DFT results

the orthorhombic PtF4(1 0 0) surface in No. 43 (thickness t = 13.9 Å) was studied in PET-OMat-S+D3(BJ) (machine-learned potential), where its surface energy equals 0.80 J m⁻². A Sb_Si center in alpha-cristobalite SiO2 in No. 92 (12.5% Sb substitution) was studied in r²SCAN, where its total magnetic moment per cell equals 1 μB and its largest local magnetic moment (spin contribution) equals 0.225 μB. C substituting for N (site 7 of 8) in Ge3Si3N8 in Pm (1 in 16) was studied in GGA-PBE, where its substitution energy E_sub equals 2.93 eV. the cubic NiSi2(1 1 1) surface in No. 225 (thickness t = 9.3 Å) was studied in GGA-PBE, where its DOS within ~0.2 eV of E_F equals 0.338 states/eV per atom. monoclinic Nb4TaZrN6 in No. 8 was studied in PET-MAD-S 1.6 (machine-learned potential), where its Hill-averaged shear modulus G_H equals 205.7 GPa, its modulus of elasticity (Hill average) equals 485.2 GPa, its highest zone-center phonon frequency of the computed cell equals 589.3 cm⁻¹, its energy of mixing ΔE_mix (reference states: TaNb2N3 and ZrNb2N3, both in space group Amm2) equals -8.848 meV atom⁻¹, its Hill-averaged Poisson ratio equals 0.179 and its longitudinal sound velocity v_l (polycrystalline) equals 7.635 km s⁻¹. Within PET-OMAD-S (machine-learned potential), the w-BN(11-20) surface (thickness t = 5.1 Å) is found to have a surface energy of 2.41 J m⁻². Within GGA-PBE, the (11-20) surface of WC-type NbN in P-6m2 (4.4 Å film) is found to have an E_vac − E_F of 3.82 eV. In the lab, NbN (phase not stated) shows a work function of 3.92 eV. the rhombohedral Zn3Cd2Se2Te3(11-20) surface in No. 160 (thickness t = 6.6 Å) was studied in GGA-PBE, where its E_vac − E_CBM equals 3.88 eV. triclinic Ga4InAl3Sb8 in No. 1 was studied in r²SCAN (remark: doubtful: it includes the strain energy of another functional's geometry), where its energy of mixing ΔE_mix (reference states: InGaSb2 and AlGaSb2, both in space group Cm) equals 2.080 meV atom⁻¹. Within GGA-PBE, SbBr3 in C2/m (remark: doubtful: it includes the strain energy of another functional's geometry) is found to have a formation energy from the elements of -0.72 eV/atom. Experiment gives SbBr3 (orthorhombic) a formation enthalpy of -259.4 kJ/mol (298 K). cubic NiKCsF6 in No. 216 was studied in GGA-PBEsol, where its lattice constant a equals 8.541 angstrom. N substituting for O (3-fold site) in monoclinic BaBiO3 in C2/m (4.17% N) was studied in PBE+D3, where its DOS within ~0.4 eV of E_F equals 0.112 states/eV per atom.